DFT results

When orthorhombic Li2BaMg10 (space group Fmmm) is calculated with r2SCAN, the ρ is 2.01 g/cm3, the formation energy ΔEcp relative to the most competing phases is 26 meV per atom, the energy of cohesion is 1.76 eV per atom and the total DOS at the Fermi energy is 0.56 per eV per atom. We ran AMSET without the carriers' screening of phonons (r²SCAN's bands fitted to HSE06's, with spin-orbit coupling) on hexagonal Ba3(BO3)As (space group P6_3/mmc) and found that its μp at 900 K from AMSET is 2 cm²/Vs, its AMSET power factor S²σ at optimal hole doping at 900 K is 5.0 μW/(cm K²), its thermoelectric power from AMSET for 10¹⁹ holes/cm³ at 900 K is 512 μV K⁻¹, its peak p-type ZT at 900 K with an assumed lattice thermal conductivity is 0.40, its hole mobility μh at 900 K along the second-highest-mobility axis (AMSET) is 0.0 cm²/Vs and its Fröhlich scattering rate for holes in the pristine material at 900 K is 871.3 per ps. We ran HSE06, with r²SCAN's spin-orbit correction and a shift set by hand on Cu2ZrSe3 (space group C2/m) (wavelength: 940, thickness: 600, diameter: 5, bias: 1.2, gap: HSE06, bands: hse06, shift: -0.08) (remark: with an input set by hand) and found that its calculated energy gap of the photodiode's absorbing layer is 0.88 eV. When ullmannite-type PdSbS (space group P2_13) is calculated with r2SCAN, the V/N is 20.3 Å³ per atom. When HgCdPCl (space group Pmma) is calculated with r²SCAN+rVV10, the lattice contribution to the thermal conductivity at room temperature, maximized over direction (Boltzmann equation, r2SCAN functional) is 2.18 W/(m·K). We ran r²SCAN, from the Fermi surface on Ca3Cu4Sn4 (space group Immm) and found that its average Drude plasma frequency is 3.80 eV. We ran r²SCAN+rVV10 on orthorhombic P4S3(120) (space group Pnma) and found that its surface energy per unit area is 0.16 J/m^2. We ran r2SCAN on hexagonal Ta5N6 (space group P6_3/mcm) and found that its net magnetic moment μ is 0.00 μB per atom. When MgAg6Cd (space group Pmm2) is calculated with r2SCAN, the formation energy ΔEcp relative to the most competing phases is 3 meV per atom. When orthorhombic LiMnVO4 (space group Cmcm) is calculated with r²SCAN+U, the phonon mean free path at 50% cumulative lattice thermal conductivity at room temperature (BTE, r2SCAN+U) is 21.4 nm, the four-phonon scattering fraction for heat-carrying modes at room temperature from the Boltzmann transport equation with r2SCAN+U is 6.3 % and the ratio of polycrystalline (50 nm grains) to single-crystal lattice thermal conductivity at room temperature in r2SCAN+U is 63.9 %. When rhombohedral NiSc7Br12 (space group R-3) is calculated with r2SCAN (remark: without scattering by spins), the lattice thermal conductivity along the a axis at room temperature from the Boltzmann transport equation with r2SCAN is 1.05 W/(m·K), the lattice thermal conductivity along the b axis at room temperature (BTE, r2SCAN) is 1.05 W/(m·K), the κph ∥ c (300 K, BTE, r2SCAN) is 1.37 W/(m·K), the mean κ_lat at room temperature with no phonon–isotope scattering (r2SCAN phonon BTE) is 1.16 W/(m·K) and the lattice contribution to the thermal conductivity at room temperature, maximized over direction (Boltzmann equation, r2SCAN functional) is 1.37 W/(m·K). We ran strained cells' levels (r²SCAN, without spin-orbit coupling) on Sr3P4 (space group Fdd2) and found that its hole deformation potential is 2.0 eV.